crystal	space group	case	theory	d_min(Ar-Ti) [Å]	d_min(Ar-Al) [Å]	d(Ar–V_Al) with the vacancy at the nearest ideal Al site [Å]
AlTi2C	P6_3/mmc, hexagonal	Ar at a vacancy trap on the Al sublattice, Ar with 6 Ti and 6 Al neighbors	r2SCAN	2.63	3.30	0.42